- Na₂Cr₃Te₂Se₄ [C2/m]: r2SCAN Cr 3d electron count per atom (filled states) 4.8, occupied Cr 3d band center relative to the Fermi level -1.95 eV, Te 5s electron count per atom (filled states) 1.8, occupied Te 5s band center relative to the Fermi level -10.68 eV, Te 5p electron count per atom (filled states) 4.5, occupied Te 5p band center relative to the Fermi level -2.10 eV
- LaRu₄P₃ [P4/mmm]: r2SCAN Fermi-level DOS projected onto La 5d orbitals (per eV per La atom) 0.35, Fermi-level DOS projected onto La 4f orbitals (per eV per La atom) 0.13, Fermi-level DOS projected onto Ru 4d orbitals (per eV per Ru atom) 0.78, Fermi-level DOS projected onto P 3p orbitals (per eV per P atom) 0.16
- BaSrRh2N2 [P-4m2]: HSE06 calculated bandgap energy 0.0 eV
- SrCaNi [P21/m]: r2SCAN+rVV10 ρλ along the worst axis 46.7 ×10⁻¹⁶ Ω m²
- Pb₇Fe₇F₃₄ [P1̄]: r2SCAN+U F 2p electron count per atom (filled states) 5.7, fluorine 2p band centre (filled states only, valence band top at zero) -5.04 eV
- C10H10ClNO [P21]: r2SCAN with spin–orbit coupling r2SCAN band gap with spin-orbit coupling 2.20 eV
- CdMnV2O7 [C2]: r2SCAN+U shifted to the HSE06 gap index of refraction at 8° to the a-axis for a wavelength of 589 nm 2.21, refractive index along the b axis at 589 nm 2.33, refractive index (589 nm, nearly ⊥ ab plane) 2.35
- Y3O2F5 [Pnma]: r2SCAN electron DOS mass mde 0.76 m_e, effective density of states for electrons at room temperature 1.7e+19 cm⁻³, splitting between the lowest and second-lowest conduction bands 0.05 eV, hole effective mass 2.7 m_e, valence-band density-of-states effective mass 6.6 m_e, VB effective density of states at room temperature 4.3e+20 cm⁻³